DFT results

Within r2SCAN+U, Mn7 O48 P12 Ti1 (P1, No. 1) is found to have a Mn 3d electron count per atom (filled states) of 4.7, a band center ε_3d − E_F of occupied Mn states of -4.22 eV, a Ti 3d electron count per atom (filled states) of 1.9, a band center ε_3d − E_F of occupied Ti states of -3.99 eV, a P 3p electron count per atom (filled states) of 1.0 and a band center ε_3p − E_F of occupied P states of -5.14 eV.
Within r²SCAN, TiNF (P4/nmm) is found to have an E_form of -2.50 eV/atom.